First-principles data

With PBE+D3, we obtain for Zn₂Hg₂S₂TeSe (Pm) (remark: doubtful: it includes the strain energy of another functional's geometry) an enthalpy of mixing ΔH_mix from the P3m1 end members ZnHgSSe and ZnHgSTe of 1.714 meV per atom.